Calculated properties

Q: What does WC give for Y$_{2}$Ru$_{3}$CoSi$_{4}$ in No. 115?
A: The density of states within about 0.4 eV of the Fermi energy is 0.491 states/eV per atom.

Task: estimate the PBEsol+DMFT result for Co$_{2}$PtNiCu$_{4}$ in No. 156.
Answer: calculated bandgap 0.0 eV

Q: What does hybrid DFT (HSE06) give for the (110) ScTiCu$_{4}$Al$_{2}$ surface in No. 141 (4.3 Å film)?
A: The calculated bandgap is 0.0 eV.

Task: estimate the hybrid DFT (HSE06) result for a film, in (100) orientation, of Pd$_{5}$Ni$_{7}$ (about 12 Å thick ({10-12} on the underlying hexagonal axes), with Pt for the outermost Pd).
Answer: density of states within about 0.2 eV of the Fermi energy 0.330 states/eV per atom, spin polarization P close to the Fermi level -31.28 % and largest atomic spin magnetic moment 1.395 Bohr magnetons